Computed values

Calculations on the (010) surface of La2WO6 in Pmn21 with r2SCAN yield an ionization energy of 6.49 eV.
Calculations on the (110) surface of KMgBO3 in P213 with r2SCAN yield an ionization energy of 4.36 eV.
Calculations on a (10-1) slab of Ba₂AuTaO₆ in #11 with r2SCAN yield an ionization energy of 3.22 eV.
Calculations on a (100) slab of Cu₂CdSnSe₂S₂ in #5 with r²SCAN+rVV10 yield an ionization energy of 5.08 eV.
Calculations on a (001) slab of SiTeS in #2 with r2SCAN yield an ionization energy of 5.91 eV.
With r2SCAN, we obtain for a (001) slab of Sr₃Zr₂O₇ in #139 an ionization energy of 4.53 eV.
With r²SCAN+rVV10, we obtain for the (001) surface of CaBi2O5 in Pbca an ionization energy of 4.74 eV.
Calculations on the (100) surface of Zn2TiO4 in C2/m with r2SCAN yield an ionization energy of 6.20 eV.
Calculations on a (130) slab of AgZnGaS₃ in #20 with r2SCAN yield an ionization energy of 6.12 eV.
Calculations on a (10-14) slab of RbLuO₂ in #166 with r2SCAN yield an ionization energy of 3.49 eV.
With r2SCAN, we obtain for a (112) slab of tetragonal Ru₂Si₃ an ionization energy of 4.63 eV.
With r2SCAN, we obtain for a (110) slab of ZrRhSb in #216 an ionization energy of 4.09 eV.
With r2SCAN, we obtain for a (110) slab of ordered GaSb₀.₅P₀.₅ in #122 an ionization energy of 5.10 eV.
With r²SCAN+rVV10, we obtain for a (131) slab of alpha-Zn₃V₂O₈ an ionization energy of 7.61 eV.
Calculations on a (102) slab of CuHg₂BSe₄ in #121 with r2SCAN yield an ionization energy of 5.22 eV.
Calculations on a (100) slab of La₂Pd₂O₅ in #84 with r2SCAN yield an ionization energy of 4.62 eV.